Computed values

With r²SCAN+rVV10, we obtain for C15 LuRh2 (Fd-3m) a magnetic moment of 0.00 μB/atom.

With DFT (r2SCAN), we obtain for Rh7Yb4P6 (Im-3m, cubic) (remark: the magnetic order is undecided) a magnetic moment of 0.10 μB/atom.

Calculations on Pd2CsAs2 (C2/m, monoclinic) with r²SCAN+rVV10 yield a magnetic moment of 0.00 μB/atom.

With r²SCAN+rVV10, we obtain for NbS2Cl2 (C2/m, monoclinic) a magnetic moment of 0.00 μB/atom.

Calculations on LuSeO3F (P21/m, monoclinic) with hybrid DFT (HSE06) yield a magnetic moment of 0.00 μB/atom.

With hybrid DFT (HSE06), we obtain for AlCuAsI (R3m, rhombohedral) a magnetic moment of 0.00 μB/atom.

Calculations on Ba2Cu2HfSe5 (C2/m) with r²SCAN+rVV10 yield a magnetic moment of 0.00 μB/atom.

Calculations on Pb3In10Te3 (P4/mmm, tetragonal) with r²SCAN+rVV10 yield a magnetic moment of 0.00 μB/atom.

Calculations on GaCuGe2P4 (P-42c, tetragonal) with DFT (r2SCAN) yield a magnetic moment of 0.00 μB/atom.

With DFT (r2SCAN), we obtain for TcCaH8 (I4mm, tetragonal) a magnetic moment of 0.00 μB/atom.

With DFT (r2SCAN), we obtain for Ti3ZrSb2 (P4/mmm, tetragonal) a magnetic moment of 0.00 μB/atom.

With DFT (r2SCAN), we obtain for SnAu3Na2 (R-3m, rhombohedral) a magnetic moment of 0.00 μB/atom.

With DFT (r2SCAN), we obtain for CuSr (Cmcm, orthorhombic) a magnetic moment of 0.00 μB/atom.

Calculations on perovskite-type Rh3YB with DFT (r2SCAN) (remark: the magnetic order is undecided) yield a magnetic moment of 0.12 μB/atom.

With DFT (r2SCAN), we obtain for NiLiB (Cmcm, orthorhombic) a magnetic moment of 0.00 μB/atom.

With DFT (r2SCAN), we obtain for Cd2Pr (P6/mmm, hexagonal) (remark: 4f moments left out) a magnetic moment of 0.00 μB/atom.

Calculations on frohbergite (iron ditelluride) with r²SCAN+rVV10 yield a magnetic moment of 0.00 μB/atom.

Calculations on TcTi3 (Fm-3m, cubic) with DFT (r2SCAN) yield a magnetic moment of 0.72 μB/atom.

Calculations on PdCs3ClF4 (Cmcm, orthorhombic) with r²SCAN+rVV10 yield a magnetic moment of 0.00 μB/atom.

With DFT (r2SCAN), we obtain for ScNaS2 (P63/mmc, hexagonal) a magnetic moment of 0.00 μB/atom.

With r²SCAN+rVV10, we obtain for HgPb4Te5 (I4/m, tetragonal) a magnetic moment of 0.00 μB/atom.

Calculations on Mg6SbPN2 (R32, rhombohedral) with DFT (r2SCAN) yield a magnetic moment of 0.00 μB/atom.

With DFT (r2SCAN), we obtain for Na5PbSb (R3m) a magnetic moment of 0.00 μB/atom.

With DFT (r2SCAN), we obtain for metaboric acid (R-3m, rhombohedral) a magnetic moment of 0.00 μB/atom.

Calculations on Mo3Y2Si4 (P21/c, monoclinic) with DFT (r2SCAN) yield a magnetic moment of 0.00 μB/atom.

Calculations on anti-PbCl2-type rubidium sulfide with r²SCAN+rVV10 yield a magnetic moment of 0.00 μB/atom.

Calculations on Sc3B2 (P-6m2) with DFT (r2SCAN) (remark: the magnetic order is undecided) yield a magnetic moment of 0.22 μB/atom.

Calculations on monoclinic Cu2SiS3 with DFT (r2SCAN) yield a magnetic moment of 0.00 μB/atom.

Calculations on PdAsP (P-1, triclinic) with r²SCAN+rVV10 yield a magnetic moment of 0.00 μB/atom.

Calculations on ZnBaLiNa (P4mm, tetragonal) with DFT (r2SCAN) yield a magnetic moment of 0.00 μB/atom.

With r²SCAN+rVV10, we obtain for Na3Sn2Cl7 (P1) a magnetic moment of 0.00 μB/atom.

With r²SCAN+rVV10, we obtain for AuCsI2 (Pnma, orthorhombic) a magnetic moment of 0.00 μB/atom.